crystal	system	theory	remark	¹⁷O quadrupole coupling C_Q (eQV_zz/h) [MHz]
amorphous InGaZnO4 of low density (5.24 g/cm³)	O atom (bonded to 2 In and 2 Zn at 2.03 to 2.16 Å), defect-free, quenched sample 2	HSE06 on r2SCAN geometries	such values missed their lab check; a learned potential made the glass; the sign means little, as η is near 1	2.28